First-principles data

At the r²SCAN+rVV10 level, Mg2GaSbO6 [No. 146] shows a net magnetic moment of 0.00 μB per atom.
At the DD-r²SCANH with spin-orbit coupling level, GaAlSb2 [P-4m2] shows a computed band gap of 1.22 eV.
According to hybrid DFT (HSE06), SrMg2N2 [No. 62] has a formation energy of -0.66 eV per atom.
According to DFT (r2SCAN), the (001) surface of Ca5Si3 [I4/mcm] has a work function of 3.91 eV.
According to HSEsol, CuInW2O8 [C2/c] has a computed band gap of 2.00 eV.
According to DFT (r2SCAN), the (10-2) facet of MgAlF5 [No. 15] has a surface energy of 0.65 J/m².
According to DFT (r2SCAN), Ca4Ga4Al2O12(O2) [No. 8] has a hole self-trapping energy of 1.56 eV and a depth of the self-trapped hole's level of 3.11 eV.
At the hybrid DFT (HSE06) level, Hf2N2Te [No. 71] shows a computed band gap of 1.52 eV.
According to r²SCAN+rVV10, Li3Nb4O12 [No. 1] has a bulk modulus of 102 GPa.
At the DFT (r2SCAN) level, SrPdC4 [No. 191] shows a shear modulus of 56 GPa and a Young's modulus of 140 GPa.
According to r²SCAN+rVV10, Hg6SiAs2S2F6 [No. 156] has an exfoliation energy of 22.2 meV/Å².
At the DD-r²SCANH level, silica [No. 191] shows an excess of the least direct gap over the band gap by DD-r2SCANH of 0.00 eV.